First-principles data

With rev-vdW-DF2, we obtain for the (11-20) surface of CaYPt4Sn2 (space group P-6m2) (6.8 Å film) a work function of 4.12 eV.

With r2SCAN+SOC, we obtain for the (010) surface of PdAg4Sn (space group C2/m) (4.3 Å film) (remark: doubtful) a density of states within about 0.2 eV of the Fermi level of 0.187 states/eV per atom.

With HSE06, we obtain for BaBi2 (space group #141) a bulk modulus of 39 GPa.

Calculations on Ti substituting for Sc in Sc2IrCo (space group P4/mmm) (1 in 16) with r²SCAN (remark: doubtful) yield a density of states within about 0.4 eV of the Fermi level of 0.351 states/eV per atom, a spin polarisation near the Fermi level of 16.53 %, a net spin moment of the cell of 3.219 μB and a largest spin moment on one atom of 1.289 μB.

With HSE06, we obtain for the (110) surface plane of Ca3Pd2As4 (space group #12) (8.1 Å thick layer) a theoretical band gap of 0.00 eV.

With PBEsol, we obtain for a Sb_Nb center in Zr5NbCN5 (space group #123) (1 out of 4) a substitution energy of 5.18 eV.

With HSE06, we obtain for an Al_Ga center (5-fold site) in CaPt4Ga6 (space group #187) (1 out of 18) a substitution energy of -0.60 eV.

With HSE06, we obtain for the (0001) surface plane of Cu3Si (space group #194) (4.1 Å thick layer) (remark: doubtful) a density of states within about 0.2 eV of the Fermi level of 0.303 states/eV per atom.